{"formula": "Li-Au-Ga compound Li2AuGa", "sg": "F-43m, no. 216", "xc": "r2SCAN", "remark": "not checked against measurements", "resistivity–mean free path product, constant-λ approximation [×10⁻¹⁶ Ω m²]": 8.97}
{"formula": "B2 YIn", "sg": "Pm-3m", "case": "r2SCAN structure", "xc": "r2SCAN", "resistivity–mean free path product, constant-λ approximation [×10⁻¹⁶ Ω m²]": 22.4}
{"formula": "yttrium rhodium silicide Y4Rh9Si5", "sg": "R-3m, no. 166", "case": "r2SCAN-optimized geometry", "xc": "LAK", "(ρ₀λ)_a, constant mean free path [×10⁻¹⁶ Ω m²]": 31.3, "(ρ₀λ)_c, constant mean free path [×10⁻¹⁶ Ω m²]": 12.2, "ρλ product (constant mean free path, from the direction-averaged conductivity) [×10⁻¹⁶ Ω m²]": 20.6}
{"formula": "Pt5SiSb", "sg": "P4/mmm, no. 123", "case": "r2SCAN-optimized geometry", "xc": "LAK", "(ρ₀λ)_a, constant mean free path [×10⁻¹⁶ Ω m²]": 20.5, "(ρ₀λ)_c, constant mean free path [×10⁻¹⁶ Ω m²]": 11.4, "ρλ product (constant mean free path, from the direction-averaged conductivity) [×10⁻¹⁶ Ω m²]": 16.2}
{"formula": "Sc-Pt-Zn compound ScPtZn", "sg": "Cmcm, no. 63", "case": "structure optimized with r2SCAN, axes chosen so that b > c > a", "xc": "r²SCAN+SOC", "(ρ₀λ)_a, constant mean free path [×10⁻¹⁶ Ω m²]": 11.5, "ρλ along the b axis at constant λ [×10⁻¹⁶ Ω m²]": 19.6, "(ρ₀λ)_c, constant mean free path [×10⁻¹⁶ Ω m²]": 15.0, "ρλ product (constant mean free path, from the direction-averaged conductivity) [×10⁻¹⁶ Ω m²]": 14.7}
{"formula": "zirconium nickel silicide ZrNi2Si2", "sg": "I4/mmm, no. 139", "xc": "TASK", "remark": "not checked against measurements", "(ρ₀λ)_a, constant mean free path [×10⁻¹⁶ Ω m²]": 11.8, "(ρ₀λ)_c, constant mean free path [×10⁻¹⁶ Ω m²]": 7.19, "direction-averaged ρ₀λ product (constant mean free path approximation) [×10⁻¹⁶ Ω m²]": 9.75}
{"formula": "Ti-Pt compound Ti3Pt5", "sg": "Ibam, no. 72", "case": "structure optimized with r2SCAN, axes chosen so that b > c > a", "xc": "r2SCAN", "(ρ₀λ)_a, constant mean free path [×10⁻¹⁶ Ω m²]": 16.6, "ρλ along the b axis at constant λ [×10⁻¹⁶ Ω m²]": 27.5, "(ρ₀λ)_c, constant mean free path [×10⁻¹⁶ Ω m²]": 20.6, "ρλ product (constant mean free path, from the direction-averaged conductivity) [×10⁻¹⁶ Ω m²]": 20.7}
{"formula": "Chevrel-phase Mo6YS8", "case": "r2SCAN-optimized geometry", "xc": "r²SCAN+SOC", "(ρ₀λ)_a, constant mean free path [×10⁻¹⁶ Ω m²]": 106, "(ρ₀λ)_c, constant mean free path [×10⁻¹⁶ Ω m²]": 23.0, "ρλ product (constant mean free path, from the direction-averaged conductivity) [×10⁻¹⁶ Ω m²]": 48.2}
{"formula": "Ni-Zr-Al compound Ni2ZrAl", "sg": "Fm-3m, no. 225", "case": "r2SCAN-optimized geometry", "xc": "HSE06", "remark": "the lattice has imaginary phonons at 295 K in one or more functionals", "resistivity–mean free path product, constant-λ approximation [×10⁻¹⁶ Ω m²]": 9.97}
{"formula": "Lu2Ni12P7", "sg": "P-6", "case": "r2SCAN structure", "xc": "PBEsol", "(ρ₀λ)_a, constant mean free path [×10⁻¹⁶ Ω m²]": 61.7, "(ρ₀λ)_c, constant mean free path [×10⁻¹⁶ Ω m²]": 13.9, "ρλ product (constant mean free path, from the direction-averaged conductivity) [×10⁻¹⁶ Ω m²]": 28.8}
{"formula": "palladium cadmium selenide Pd5CdSe", "sg": "P4/mmm, no. 123", "case": "r2SCAN-optimized geometry", "xc": "r2SCAN", "(ρ₀λ)_a, constant mean free path [×10⁻¹⁶ Ω m²]": 24.5, "(ρ₀λ)_c, constant mean free path [×10⁻¹⁶ Ω m²]": 24.1, "ρλ product (constant mean free path, from the direction-averaged conductivity) [×10⁻¹⁶ Ω m²]": 24.3}
{"formula": "Sc-Pd compound Sc2Pd", "sg": "Fd-3m, no. 227", "case": "r2SCAN-optimized geometry", "xc": "LAK", "remark": "it has a gap, or nearly one, in some functional, so may be no metal", "resistivity–mean free path product, constant-λ approximation [×10⁻¹⁶ Ω m²]": 41.0}